First-principles data

| Formula | Symmetry | System | Functional | Calculated energy band gap [eV] |
|---|---|---|---|---|
| Al4PN2Sb | P-4m2 | - | r2SCAN | 0.0 |
| MgZn4SSe4 | R3m | at 4.5 GPa | r²SCAN+SOC | 2.1 |
| AlBP2 | Pmn21 | - | LC-ωPBE | 5.8 |
| CuAl2Ga3O8 | R3m | - | HSE06 | 1.5 |
| Ga2N | P63mc | - | r²SCAN+SOC | 0.0 |
| Sr2Ca2P2S | I4/mmm | - | HSE06 | 1.6 |
| HfSn2 | Cmcm | -0.75% biaxial strain in the (001) plane | AM05 | 0.0 |
| lutetium orthoniobate | C2/c | at the lattice parameters of BiNbO4 | HSE06 | 5.1 |
| Ti3Cu4 | I4/mmm | +2% biaxial strain in the (001) plane | HSE06 | 0.0 |
| Mg2Zn2S3Te | P3m1 | - | PBE0 | 1.8 |
| Ti4S5 | I4/m | - | TM | 0.0 |
| Sr2Sc2O5 | C2/m | under an applied pressure of 2.5 GPa | HSE06 | 4.9 |
| PbZn5S4Te2 | Cm | - | HSE06 | 2.2 |
| NbZrTa2Si2 | I4mm | - | HSE06 | 0.0 |
| AlB5N6 | P3m1 | ε_biax = +1.5% in the (0001) plane | DD-RSH-CAM | 5.9 |
| PtAl3 | Pmmn | - | OFR2 | 0.0 |